{"compound": "Mg7Se6Te", "space_group": "R3m", "method": "DFT (PBEsol)", "Debye temperature derived from elastic moduli [K]": 230.0}
{"compound": "CsP3", "space_group": "I4/mcm", "method": "TM", "calculated band-gap energy [eV]": 1.32}
{"compound": "CdI2-type S2Si", "system": "+0.5% axial strain in the [11-20] direction", "method": "PET-OMat-S+D3(BJ) (machine-learned potential)", "lowest zone-center optical phonon frequency (negative if imaginary) [cm-1]": 228.3}
{"compound": "SrZn2O3", "space_group": "Immm", "system": "-4.5% biaxial strain in the (001) plane", "method": "hybrid DFT (HSE06)", "calculated minimum direct band gap [eV]": 3.670}
{"compound": "AuC2PTa4", "space_group": "P-6m2", "method": "hybrid DFT (HSE06)", "volume [Å3/atom]": 14.0}
{"compound": "Ga2SSeTe2Zn", "space_group": "P1", "system": "under biaxial strain of +0.8% in the (100) plane", "method": "DFT (r2SCAN)", "static dielectric constant κ": 10.8}
{"compound": "BaIn4Bi2", "space_group": "C2/m", "method": "hybrid DFT (HSE06)", "calculated band-gap energy [eV]": 0.00}
{"compound": "AlBO4Zn", "space_group": "I-4", "system": "under biaxial strain of +1.6% in the (001) plane", "method": "DFT (r2SCAN)", "lattice constant a [Å]": 4.570, "c-axis length [Å]": 6.848, "mass per unit volume [g/cc]": 3.882, "mean NN distance [Å]": 1.594, "minimum first-shell distance around Al [Å]": 1.775, "longest center-to-vertex distance in the Al coordination polyhedron [Å]": 1.775}
{"compound": "TiCo2ZnGe2", "space_group": "P-3m1", "method": "DFT (r2SCAN)", "c-axis resistivity scaling figure of merit (ρ0λ) [10⁻¹⁶ Ω m²]": 11.83}
{"compound": "C54 Si2Ti", "space_group": "Fddd", "system": "under biaxial strain of +1% in the (010) plane", "method": "DFT (r2SCAN)", "room-temperature resistivity [micro-ohm cm]": 12.0, "expt.": "unstrained Si2Ti (Fddd): resistivity 18 μΩ cm (298 K)"}
{"compound": "Ag8F6S", "space_group": "R-3", "method": "hybrid DFT (HSE06)", "formation energy per atom [eV atom⁻¹]": -0.89}
{"compound": "CuIrS2", "space_group": "R-3m", "method": "DFT (PBEsol)", "Hill-averaged shear modulus GH [GPa]": 31.72, "Hill-averaged Young's modulus [GPa]": 87.89, "elastic stiffness constant C11 [GPa]": 174.7, "elastic stiffness constant C12 [GPa]": 73.95, "elastic stiffness constant C13 [GPa]": 100.5}
{"compound": "9R Cu", "method": "RPA@r2SCAN", "total energy with respect to the face-centered cubic phase [meV/atom]": -4.16}
{"compound": "Bi5Ga3In2", "space_group": "I-4m2", "method": "DFT (LDA)", "formation energy per atom [eV atom⁻¹]": 0.02}
{"compound": "CsScSe2", "space_group": "R-3m", "method": "DFT (r2SCAN)", "remark": "without LO-TO splitting", "highest Γ-point phonon frequency [cm-1]": 271}
{"compound": "Cl2CsIn", "space_group": "R-3m", "method": "DFT (PBEsol)", "formation energy per atom [eV atom⁻¹]": -1.38}
{"compound": "S2Se4Zr3", "space_group": "P3m1", "method": "rVV10", "calculated minimum direct band gap [eV]": 0.899}
{"compound": "AgNbNiTa", "space_group": "P4mm", "method": "DFT (PBEsol)", "density of electronic states g(E) within roughly 0.2 eV on either side of the Fermi level [states/eV per atom]": 0.839, "average Fermi velocity [10⁵ m/s]": 2.583, "elastic stiffness constant C11 [GPa]": 192.4, "elastic stiffness constant C12 [GPa]": 218.0, "elastic stiffness constant C13 [GPa]": 171.9, "elastic stiffness constant C33 [GPa]": 194.2}
{"compound": "Ag2PbSiTe4", "space_group": "I-42m", "method": "MACE-MPA-0 (machine-learned potential)", "remark": "without LO-TO splitting", "highest Γ-point phonon frequency [cm-1]": 289}
{"compound": "MgIn2SnAs4", "space_group": "I-42m", "method": "MACE-MPA-0+D3(BJ) (machine-learned potential)", "Hill-averaged shear modulus GH [GPa]": 18.25, "Hill-averaged Young's modulus [GPa]": 49.59, "elastic stiffness constant C11 [GPa]": 73.04, "elastic stiffness constant C12 [GPa]": 52.95, "elastic stiffness constant C13 [GPa]": 51.63, "elastic stiffness constant C33 [GPa]": 68.94}
{"compound": "Ag3AuLa2", "space_group": "Pmm2", "method": "DFT (r2SCAN)", "calculated band-gap energy [eV]": 0.00}
{"compound": "Bi2Hf3", "space_group": "R-3m", "method": "r2SCAN+rVV10", "density of electronic states g(E) within roughly 0.2 eV on either side of the Fermi level [states/eV per atom]": 0.551}
{"compound": "Bi6CaIn3Sr2", "space_group": "C2/m", "system": "[001], [010] shear strain component = +3%", "method": "DFT (PBEsol)", "remark": "without LO-TO splitting", "highest Γ-point phonon frequency [cm-1]": 152}
{"compound": "N3TiVW", "space_group": "P-6", "method": "MACE-MPA-0 (machine-learned potential)", "formation energy per atom [eV atom⁻¹]": -0.95}